First-principles data

## alpha-aluminum oxide (R-3c), N_i center, q = 0, S = 1/2, approximately C1 symmetry
hybrid DFT (HSE06) results
net spin on all the Al atoms: 0.04 electrons
net spin on all the N atoms: 0.48 electrons
net spin on all the O atoms: 0.48 electrons

## Al-substituted polar orthorhombic ZrO2 with Al on 6.25% of cation sites and 1.56% of the O sites vacant to compensate it, coherent with the (001) plane of the polar phase at -2% biaxial strain, in its own most stable orientation, one SQS supercell (Zr30Al2O63)
DFT (r2SCAN) results
remark: not checked against measurements
calculated band gap (counting any defect levels): 4.05 eV

## amorphous SiO2 with a surface OH density of 4.1 nm⁻², band of the Si-H stretch of SiH3 bonded to O (the higher in wavenumber of 2 such; one mode per cell) at the reacting site before the step O-H* + O-SiH3* → (O)2SiH2* + H2 (earlier: SiH3(NiPr2) binds at O-H and loses NiPr2 as HNiPr2), cell covering 1.5 square nanometres
rev-vdW-DF2 results
remark: not checked against measurements; one small patch, and a learned potential made the glass
infrared intensity (per cell, field normal to the surface): 3.2 km/mol

## amorphous Ga2O3, O atom (bonded to 4 Ga at 1.96 to 2.28 Å), quenched, defect-free, sample ID 1
DFT (r2SCAN) results
remark: such values missed their lab check; a learned potential made the glass
quadrupole coupling C_Q of ¹⁷O: 2.52 MHz
field-gradient asymmetry η: 0.89

## rock-salt magnesium oxide, Bi_Mg center, defects of charge +1 at 1×10²⁰ cm⁻³, 300 K, single-mode relaxation time approximation, no scattering by free electrons or holes
PBEsol (partly with r2SCAN force constants) + T-matrix and Boltzmann transport results
remark: the same calculation in r2SCAN missed its lab check on dopants that give free carriers; the defect's scattering is probably a little low
phonon frequency (below which 50% of the heat is carried): 6.6 THz
phonon mean free path (below which 50% of the heat is carried): 17 nm

## amorphous ternary oxide containing indium and zinc in a mole ratio of 1 to 2, O atom (bonded to 4 Zn; 3.04 Å from the defect) at interstitial H (charge -1; as a hydroxyl; nearest metals Zn at 2.3 Å, Zn at 2.4 Å, Zn at 2.5 Å, In at 2.8 Å and Zn at 3.0 Å)
LAK on r2SCAN geometries results
remark: such values missed their lab check; a learned potential made the glass; metals trap two of the electrons, and in HSE06 such forms are almost never as stable as charge +1
quadrupole coupling C_Q of ¹⁷O: 2.38 MHz

## interface-adjacent O vacancy in the SiO2/4H-SiC(1-100) heterostructure, 4.6 Å from interface 2 in a-SiO2, coordinated by 2 Si
HISS results
remark: one site in one model; the same calculation in HSE06 missed its lab check
effective correlation energy U (charge 0): 1.24 eV
effective correlation energy U (charge -1): 0.54 eV

## amorphous InGaZnO4 (cooled at 3 K/ps), Ga atom (bonded to 4 O; 3.87 Å from the defect) at an O vacancy (charge 0; the missing O was bonded to 2 In, 1 Ga and 1 Zn; nearest metals Zn at 1.5 Å, In at 1.9 Å, Ga at 2.1 Å, In at 3.0 Å and Ga at 3.6 Å)
LAK on r2SCAN geometries results
remark: such values missed their lab check; a learned potential made the glass; includes a lasting rearrangement of the glass
quadrupole coupling C_Q of ⁷¹Ga: 31.2 MHz